Simulation summary

When an O atom (bonded to 2 In and 2 Ga; 3.90 Å from the defect) at interstitial H (charge +1; as a hydroxyl; nearest metals Zn at 2.3 Å, Ga at 2.4 Å, In at 2.6 Å, Ga at 3.0 Å and In at 3.0 Å) in amorphous oxide with a metal composition of In:Ga:Zn = 3:2:1 is calculated with DFT (r2SCAN) (remark: not checked against measurements; a learned potential made the glass; without the cell's charged background, about 0.2 eV higher per unit of positive charge; with the core hole its sign may differ), the initial-state chemical shift of the O 1s binding energy from its mean in the defect-free film is 0.30 eV and the initial-state O 1s core-level binding energy shift relative to the same atom in the defect-free structure is 0.00 eV.
We ran DFT (r2SCAN) on an O atom (bonded to 2 In and 2 Zn; 2.39 Å from the defect) at interstitial H (charge -1; as a hydroxyl; nearest metals In at 2.5 Å, In at 2.5 Å, Zn at 2.5 Å, In at 2.6 Å and In at 2.7 Å) in amorphous oxide with a metal composition of In:Ga:Zn = 5:1:3 (remark: not checked against measurements; a learned potential made the glass; it may ionize in a larger cell; metals trap two of the electrons, and in HSE06 such forms are almost never as stable as charge +1; includes a lasting rearrangement of the glass; without the cell's charged background, about 0.2 eV higher per unit of positive charge; with the core hole its sign may differ) and found that its initial-state chemical shift of the O 1s binding energy from its mean in the defect-free film is -0.20 eV and its initial-state O 1s core-level binding energy shift relative to the same atom in the defect-free structure is -0.14 eV.
We ran DFT (r2SCAN) on an O atom (bonded to 2 In and 2 Zn; 3.64 Å from the defect) at an O vacancy (charge +2; the missing O was bonded to 3 In; nearest metals In at 2.1 Å, In at 2.2 Å, In at 2.4 Å, Ga at 3.2 Å and In at 3.3 Å) in amorphous form of InGaZnO$_{4}$ (remark: not checked against measurements; a learned potential made the glass; without the cell's charged background, about 0.2 eV higher per unit of positive charge; with the core hole its sign may differ) and found that its initial-state chemical shift of the O 1s binding energy from its mean in the defect-free film is -0.01 eV and its initial-state O 1s core-level binding energy shift relative to the same atom in the defect-free structure is 0.43 eV.
We ran DFT (r2SCAN) on an O atom (bonded to 3 In and 1 Zn; 2.91 Å from the defect) at interstitial H (charge -1; as H on metal; nearest metals In at 1.9 Å, In at 2.0 Å, Ga at 2.7 Å, In at 3.1 Å and Zn at 3.2 Å) in amorphous oxide with a metal composition of In:Ga:Zn = 2:3:1 (remark: not checked against measurements; a learned potential made the glass; usually not the lowest form at this charge; includes a lasting rearrangement of the glass; without the cell's charged background, about 0.2 eV higher per unit of positive charge; with the core hole its sign may differ) and found that its initial-state chemical shift of the O 1s binding energy from its mean in the defect-free film is -0.06 eV and its initial-state O 1s core-level binding energy shift relative to the same atom in the defect-free structure is -0.13 eV.